With mBJ, we obtain for ScInSi2O7 (space group C2, No. 5) an average electron effective mass of 0.81 m₀.
Calculations on Ga5AlAs6 (gallium aluminum arsenide) (space group P31m, No. 157) with DFT-LDA yield an average electron effective mass of 0.05 m₀.